Calculated properties

## Ag₇Te₂Br₃ (Cmc2₁, no. 36)
HSE06 hybrid DFT results
theoretical band gap: 1.52 eV